formula; space group; system; theory; remark; result
h-boron nitride; P6_3/mmc; Mg at the B position (Mg_B), at the measured lattice, charge +1, spin 1, about C3v symmetry, nucleus: B with 3 N at 1.44 Å, 3.75 Å from the atom with the most spin, mean of 6 alike; r2SCAN on HSE06 geometries; in a test radical the isotropic part was over 25% off the all-electron value; "isotropic component of the boron-11 hyperfine interaction 1.42 MHz; ¹¹B anisotropic hyperfine constant b (A∥ = a + 2b) 0.52 MHz"
4H-SiC; P63mc; B on C's site next to P on Si's site, 4H polytype, charge +1, spin 1/2, on the quasi-cubic site of C and the quasi-cubic site of Si, about C1 symmetry, nucleus: B with 1 P at 1.87 Å and 3 Si at 1.95 to 2.02 Å, part of the defect and with the most spin; PBEsol on HSE06 geometries; -; "isotropic component of the boron-11 hyperfine interaction 8.12 MHz; ¹¹B anisotropic hyperfine constant b (A∥ = a + 2b) 14.4 MHz; nuclear quadrupole coupling constant of ¹¹B 0.91 MHz; atomic spin population (Voronoi partitioning) 0.207 electrons"